transition-state theory on HSE06-D3(BJ)//r²SCAN+rVV10 gives the reaction O-H* + GaCl3 → O-GaCl2* + HCl at a full inhibitor layer of (dimethylamino)trimethylsilane (bound by SiMe3(NMe2) + H* → SiC3H9* + C2H7N; 2.5 per nm²) on amorphous HfO2 with 6.7 OH per nm² (1.19 nm² cell, gas at 10 Pa) (remark: not checked against measurements; from a constrained structure, not a true saddle; one patch of a glass that a learned potential made; the top may be a constrained point on the way into the layer; with estimated vibrations) a log10 of the site-normalised net rate (s⁻¹) at 150 °C, parallel reactions not considered of -5.7, a log10 of the site-normalised net rate (s⁻¹) at 250 °C, parallel reactions not considered of -2.1 and a log10 of the site-normalised net rate (s⁻¹) at 350 °C, parallel reactions not considered of 0.3.
transition-state theory on optB88-vdW//r²SCAN+rVV10 predicts that the reaction HfCp(NMe2)3 → Hf(C5H5)(NMe2)2* + NMe2* (HfCp(NMe2)3 = (cyclopentadienyl)tris(dimethylamido)hafnium) at a full inhibitor layer of 1-octanethiol (bound by OctSH → C8H17S* + ½ H2; 6.1 per nm²) on bare W(110) surface (1.48 nm² cell, gas at 10 Pa) (remark: not checked against measurements; a structure isn't fully relaxed; a surface atom is drawn up, over an unknown barrier; from a constrained structure, not a true saddle; with estimated vibrations) has a log10[k(250 °C)/s⁻¹] for the adsorbed precursor state reacting of -97.4.